Simulation summary

When monoclinic Tl2Au2ThTe4 [C2/m, #12] is calculated with r²SCAN+rVV10, the static permittivity is 30.9.
When monoclinic ordered Hf0.5Ti0.5O2 [P2/c, #13] is calculated with DFT (r2SCAN), the static permittivity is 37.5. Measurements on Hf0.5Ti0.5O2 (phase not stated) find a static permittivity of 34.6 (ceramic, furnace-cooled (low) form).
When rhombohedral WO3 [R3, #146] is calculated with DFT (r2SCAN), the static permittivity is 32.3. As measured, WO3 (P21/c) has a static permittivity of 300.
We ran DFT (r2SCAN) on tetragonal CuBeAlTe3 [I-42d, #122] and found that its static permittivity is 9.6.
We ran r²SCAN+rVV10 on monoclinic HgVO3 [C2/m, #12] and found that its static permittivity is 16.0.
When LiVO3 [C2/m] is calculated with r²SCAN+rVV10, the static permittivity is 15.0. Experimentally, LiVO3 (C2/c) has a static permittivity of 20 (single crystal, along Z).
When orthorhombic LiAuSe [Cmcm, #63] is calculated with hybrid DFT (HSE06), the static permittivity is 8.6.
We ran hybrid DFT (HSE06) on α-MgH2 and found that its static permittivity is 9.8.
We ran DFT (r2SCAN) on monoclinic Sr2CdO2Cl2 [C2/m, #12] and found that its static permittivity is 12.0.
We ran DFT (r2SCAN) on tetragonal NaTlSe [P4/nmm, #129] and found that its static permittivity is 21.9.
When tetragonal BeMoO4 [I-4, #82] is calculated with DFT (r2SCAN), the static permittivity is 4.5.
We ran r²SCAN+rVV10 on monoclinic CsBi5Te8 [C2/m, #12] and found that its static permittivity is 50.0.
We ran DFT (r2SCAN) on rhombohedral CaPb2TeO6 [R-3, #148] and found that its static permittivity is 46.0.
We ran DFT (r2SCAN) on monoclinic Ti2SnO6 [C2/c, #15] and found that its static permittivity is 28.8.
When monoclinic NaLi2TlCl6 [C2/m, #12] is calculated with r²SCAN+rVV10, the static permittivity is 9.0.
When Na2ZrF6 [P-31m] is calculated with DFT (r2SCAN), the static permittivity is 5.8.
We ran r²SCAN+rVV10 on triclinic TlBiGe2Se6 [P1, #1] and found that its static permittivity is 17.8.
We ran r²SCAN+rVV10 on monoclinic Th2SiO6 [C2, #5] and found that its static permittivity is 16.8.
We ran DFT (r2SCAN) on cubic Na2O [Fm-3m, #225] and found that its static permittivity is 6.5. In the lab, it shows a static permittivity of 15 (at 450 MHz).
We ran DFT (r2SCAN) on Li2CdSiO4 [I-42m] and found that its static permittivity is 7.4.
When double perovskite Ba2LuSbO6 is calculated with DFT (r2SCAN), the static permittivity is 20.3.
We ran DFT (r2SCAN) on monoclinic NaLi2Br3 [Cc, #9] and found that its static permittivity is 4.9.
When orthorhombic CsBa2LaO4 [Cmmm, #65] is calculated with DFT (r2SCAN), the static permittivity is 41.7.
When orthorhombic CdSiP2 [Pmc2_1, #26] is calculated with r²SCAN+rVV10, the static permittivity is 11.7.